compound  system  theory  Ru 3d5/2 core-level binding energy relative to EF (calibrated against one experimental peak) [eV]  Ru 3d5/2 core-level shift with respect to the substrate line [eV]
O(2×2)/Ru(0001) surface with hcp-site O at 1/4 ML coverage  surface Ru atom (bonded to H and 9 Ru, and to C of the adsorbate; 1.2 Å below the adsorbate-free surface's top heavy atom) beside intact adsorbed CH2, coverage 0.99 × 10¹⁴ cm⁻²  RPBE ΔSCF on r²SCAN+rVV10 geometries  279.73  -0.27